Bi₂NiCu₄Ag in Pm, #6 by r2SCAN meta-GGA -> average Bi-site bond length (12 nearest neighbors) 3.090 Å
BiAgAu₄ in C2/m, #12 by r2SCAN meta-GGA -> average Bi-site bond length (12 nearest neighbors) 3.079 Å